{"compound": "Hf₃Si₂", "space_group": "P4/mbm", "system": "Si-site Pt, 1 in 12", "method": "DFT-r2SCAN", "a-axis lattice constant [Å]": 7.013, "unit-cell parameter c [Å]": 3.670, "average distance from the impurity site to the 9 nearest atoms [Å]": 2.769, "relative change in volume per atom [%]": 0.901}
{"compound": "potassium hexafluoroiridate(V) (KIrF₆)", "space_group": "R-3m", "method": "DFT-HSE06", "a-axis lattice constant [Å]": 7.704, "unit-cell parameter c [Å]": 7.530, "calculated density [g/cm³]": 4.444, "mean nearest-neighbour (NN) spacing [Å]": 2.008, "minimum nearest-neighbour distance [Å]": 1.877}
{"compound": "As₄BGa₂In", "space_group": "R3m", "method": "DFT-r2SCAN", "a-axis lattice constant [Å]": 3.940, "unit-cell parameter c [Å]": 39.08}
{"compound": "Ga5As3Te3", "space_group": "Pmm2", "method": "DFT-r2SCAN", "a-axis lattice constant [Å]": 4.083, "cell parameter along the b axis [Å]": 12.30, "unit-cell parameter c [Å]": 5.819}
{"compound": "In2CrAlO6", "space_group": "R3", "method": "DFT-PBEsol", "a-axis lattice constant [Å]": 5.202, "unit-cell parameter c [Å]": 13.49, "calculated density [g/cm³]": 6.373, "mean nearest-neighbour (NN) spacing [Å]": 1.966, "mean In–neighbor distance (6 nearest neighbors) [Å]": 2.197}
{"compound": "AlO₈ScTa₂", "space_group": "P2/m", "system": "Al-site Hg, 1 in 4", "method": "DFT-r2SCAN", "a-axis lattice constant [Å]": 4.723, "cell parameter along the b axis [Å]": 3.073, "unit-cell parameter c [Å]": 9.449, "average distance from the impurity site to the 6 nearest atoms [Å]": 2.209, "relative change in volume per atom [%]": 3.150}
{"compound": "Al₁₃Cr₄Si₄", "space_group": "I-4m2", "system": "Si-site As, 1 in 8", "method": "DFT-PBEsol", "a-axis lattice constant [Å]": 7.664, "unit-cell parameter c [Å]": 10.83, "average distance from the impurity site to the 4 nearest atoms [Å]": 2.400, "relative change in volume per atom [%]": 0.349}
{"compound": "IrPt", "space_group": "P4/nmm", "method": "DFT-r2SCAN", "a-axis lattice constant [Å]": 2.742, "unit-cell parameter c [Å]": 7.854, "calculated density [g/cm³]": 21.78, "mean nearest-neighbour (NN) spacing [Å]": 2.696, "minimum nearest-neighbour distance [Å]": 2.651}
{"compound": "InPd₇", "space_group": "Fm-3m", "system": "In-site Zn, 1 in 4", "method": "DFT-r2SCAN", "a-axis lattice constant [Å]": 7.870, "average distance from the impurity site to the 12 nearest atoms [Å]": 2.743, "relative change in volume per atom [%]": -1.175}
{"compound": "1T-niobium ditelluride", "system": "Nb-site Pb, 25% Pb", "method": "r2SCAN+D3(BJ)", "a-axis lattice constant [Å]": 3.959, "unit-cell parameter c [Å]": 6.506, "average distance from the impurity site to the 6 nearest atoms [Å]": 3.023, "relative change in volume per atom [%]": 9.303}
{"compound": "BMg₂N₃Zn", "space_group": "P6₃/mmc", "system": "Zn-site Al, 1 in 6", "method": "DFT-r2SCAN", "a-axis lattice constant [Å]": 3.456, "unit-cell parameter c [Å]": 16.38, "average distance from the impurity site to the 3 nearest atoms [Å]": 1.872, "relative change in volume per atom [%]": 0.044}
{"compound": "ordered YSc₁.₅Al₀.₅N₃", "space_group": "Pm", "system": "N-site P (site 1 of 6), 1 in 12", "method": "DFT-r2SCAN", "a-axis lattice constant [Å]": 5.726, "cell parameter along the b axis [Å]": 3.395, "unit-cell parameter c [Å]": 8.089, "average distance from the impurity site to the 6 nearest atoms [Å]": 2.490, "relative change in volume per atom [%]": 9.214}
{"compound": "Ba2Nb2O7", "space_group": "Cmc21", "system": "Sn substituting for Nb (6-fold site), 1 in 8", "method": "DFT-HSE06", "a-axis lattice constant [Å]": 4.025, "cell parameter along the b axis [Å]": 5.926, "unit-cell parameter c [Å]": 14.05, "average distance from the impurity site to the 6 nearest atoms [Å]": 2.067, "relative change in volume per atom [%]": -0.368}
{"compound": "Ba4OBr6", "space_group": "P63mc", "system": "Cs substituting for Ba (10-fold site), 1 in 16", "method": "DFT-HSE06", "a-axis lattice constant [Å]": 10.46, "unit-cell parameter c [Å]": 7.994, "avg. dopant–NN distance [Å]": 3.011, "relative change in volume per atom [%]": 1.108}
{"compound": "beryllium diphosphide (BeP₂)", "space_group": "C2/c", "system": "Be-site Al (site 1 of 2), 1 in 8", "method": "DFT-r2SCAN", "a-axis lattice constant [Å]": 10.13, "cell parameter along the b axis [Å]": 10.11, "unit-cell parameter c [Å]": 7.988, "average distance from the impurity site to the 4 nearest atoms [Å]": 2.318, "relative change in volume per atom [%]": 2.686}
{"compound": "BeCd4S2Te3", "space_group": "Cm", "method": "DFT-HSE06", "a-axis lattice constant [Å]": 7.466, "cell parameter along the b axis [Å]": 4.312, "unit-cell parameter c [Å]": 17.93, "calculated density [g/cm³]": 5.261, "mean nearest-neighbour (NN) spacing [Å]": 2.529, "⟨dNN⟩ for Be [Å]": 2.060}